compound  symmetry  system  method  typical F–F nearest-neighbor distance [angstrom]  typical separation of F from its nearest N neighbour [angstrom]  typical separation of F from its nearest Zr neighbour [angstrom]  typical N–N nearest-neighbor distance [angstrom]  typical separation of N from its nearest Zr neighbour [angstrom]  typical Zr–Zr nearest-neighbor distance [angstrom]
ZrN  Fm-3m  randomly placed F atoms on N sites, 2.9 per 100 lattice sites, or 6% of the N sites  PBEsol  4.87  3.14  2.40  3.20  2.27  3.12